According to r2SCAN+rVV10, a Pm-3m TbMg(100)/Im-3 IrP3(100) junction has a minimum atom–atom distance between film and substrate of 2.55 Å and an interface dipole Δ of -2.46 eV.
At the r2SCAN+rVV10 level, a Fm-3m SrS(100)/F-43m ZnS(100) junction shows an ideal work of separation of 0.648 J/m2, a minimum atom–atom distance between film and substrate of 2.27 Å and an interface dipole Δ of -1.33 eV.